Ag3PTe4 (No. 31) by r2SCAN+rVV10 -> computed band-gap energy 0.17 eV
Ga8Te7Se5 (No. 1) by r2SCAN+rVV10 -> computed band-gap energy 1.59 eV
gallium(III) oxide (No. 206) by r²SCAN -> computed band-gap energy 3.26 eV; vs experimental value: Ga2O3 (C2/m): band gap 4.9 eV (direct)
Li2LuYFe2H12 (No. 216) by r²SCAN -> computed band-gap energy 2.18 eV
CdAlAsTe (No. 160) by HSE06 -> computed band-gap energy 1.09 eV
Rb4Mg3Hg3Te8 (No. 23) by HSE06 -> computed band-gap energy 2.10 eV
cadmium metatantalate (No. 146) by r2SCANh -> computed band-gap energy 4.22 eV
CsAg4GaSnAs4Se12 (No. 82) by HSE06 -> computed band-gap energy 1.60 eV